Computed values

We ran HSE06 on an O vacancy defect complexed with a Hf-for-Al substitution (Vac_{O}–Hf_{Al}) in alpha-alumina in R-3c, rhombohedral (lowest-energy configuration for each charge state) (remark: not checked against measurements) and found that its lowest principal value of the defect elastic dipole, q = +1, Fermi energy at the valence-band maximum (expansion positive) is 7.9 eV, its intermediate principal component of the defect elastic dipole in charge state +1, Fermi energy at the valence-band maximum, positive for a defect that expands the host is 9.6 eV and its largest elastic dipole eigenvalue at charge +1, Fermi energy at the valence-band maximum (positive if the lattice expands) is 13.7 eV.

When a Sn-for-Si substitution complexed with a C-for-O substitution (Sn_{Si}–C_{O}) in alpha-quartz silica in P3_221, trigonal (lowest-energy configuration for each charge state) is calculated with HSE06 (remark: the spin is unsure; not checked against measurements), the algebraically smallest eigenvalue of Pij, the elastic dipole tensor, in the 0 charge state (positive if the crystal expands) is -0.3 eV, the P2 (q = 0), elastic dipole tensor eigenvalue with P1 ≤ P2 ≤ P3 (positive for expansion) is 4.3 eV and the elastic dipole tensor, max. principal value (q = 0, > 0 for expansion) is 9.6 eV.

When S on O's site next to Zr on Hf's site in monoclinic HfO2 in P21/c (in its lowest form at each charge) is calculated with DD-r²SCAN (remark: the supercell may bias an open shell's anisotropy; not checked against measurements), the lowest principal value of the defect elastic dipole, q = -1, Fermi energy at the valence-band maximum (expansion positive) is 2.1 eV, the intermediate principal component of the defect elastic dipole in charge state -1, Fermi energy at the valence-band maximum, positive for a defect that expands the host is 13.2 eV and the largest elastic dipole eigenvalue at charge -1, Fermi energy at the valence-band maximum (positive if the lattice expands) is 23.3 eV.

We ran HSE06 on a Zn-for-In substitution complexed with a N-for-O substitution (Zn_{In}–N_{O}) in bixbyite indium oxide in Ia-3, cubic (lowest-energy configuration for each charge state) (remark: not checked against measurements) and found that its lowest principal value of the defect elastic dipole, q = +4, Fermi energy at the valence-band maximum (expansion positive) is 14.7 eV, its intermediate principal component of the defect elastic dipole in charge state +4, Fermi energy at the valence-band maximum, positive for a defect that expands the host is 18.1 eV and its largest elastic dipole eigenvalue at charge +4, Fermi energy at the valence-band maximum (positive if the lattice expands) is 21.8 eV.

When interstitial Ta in HfSiO4 in I41/amd (in the lowest form on its migration path) is calculated with PBEsol (remark: a rival form or path lies close; the supercell may bias an open shell's anisotropy; not checked against measurements), the lowest principal value of the defect elastic dipole, q = +2, Fermi energy at the valence-band maximum (expansion positive) is 12.0 eV, the intermediate principal component of the defect elastic dipole in charge state +2, Fermi energy at the valence-band maximum, positive for a defect that expands the host is 14.0 eV and the largest elastic dipole eigenvalue at charge +2, Fermi energy at the valence-band maximum (positive if the lattice expands) is 31.0 eV.

When Be on Al's site next to Mg on Al's site in wurtzite AlN in P63mc (in its lowest form at each charge) is calculated with HSE06 (remark: the pair may not be bound; not checked against measurements), the lowest principal value of the defect elastic dipole, q = -2, Fermi energy at the valence-band maximum (expansion positive) is -10.8 eV, the intermediate principal component of the defect elastic dipole in charge state -2, Fermi energy at the valence-band maximum, positive for a defect that expands the host is 9.7 eV and the largest elastic dipole eigenvalue at charge -2, Fermi energy at the valence-band maximum (positive if the lattice expands) is 10.1 eV.

We ran HSE06 on C on N's site next to C on N's site in BN in F-43m (in its lowest form at each charge) (remark: not checked against measurements) and found that its lowest principal value of the defect elastic dipole, q = +1, Fermi energy at the valence-band maximum (expansion positive) is 0.3 eV, its intermediate principal component of the defect elastic dipole in charge state +1, Fermi energy at the valence-band maximum, positive for a defect that expands the host is 16.7 eV and its largest elastic dipole eigenvalue at charge +1, Fermi energy at the valence-band maximum (positive if the lattice expands) is 17.3 eV.

When a Ga-for-Zn substitution complexed with a Cu-for-Zn substitution (Ga_{Zn}–Cu_{Zn}) in zinc oxide (lowest-energy configuration for each charge state) is calculated with HSE06 (remark: not checked against measurements), the algebraically smallest eigenvalue of Pij, the elastic dipole tensor, in the 0 charge state (positive if the crystal expands) is 0.2 eV, the P2 (q = 0), elastic dipole tensor eigenvalue with P1 ≤ P2 ≤ P3 (positive for expansion) is 1.1 eV and the elastic dipole tensor, max. principal value (q = 0, > 0 for expansion) is 2.0 eV.